Simulation summary

Formula & Space group & Case & Functional & Result \\
\hline
P$_2$S$_6$Ti & R3 & neutral Li$_\text{i}$, supercell size: 36 atoms & r²SCANh & calculated widest gap near the Fermi level 1.265 eV; net spin moment of the cell 1 μB; largest spin moment on one atom 0.310 μB \\
Sb$_7$Y & Cm & dopant pair: middle & r²SCAN & interaction energy of the pair (negative for attraction) -0.474 eV \\
In$_3$LaTe$_6$Y$_2$ & C2/m & - & GGA-PBEsol & calculated gap between filled and empty levels 0.000 eV \\
Br$_2$CY$_2$ & R$\bar{3}$m & - & r²SCAN+D3(BJ) & volume 23.6 Å³/atom \\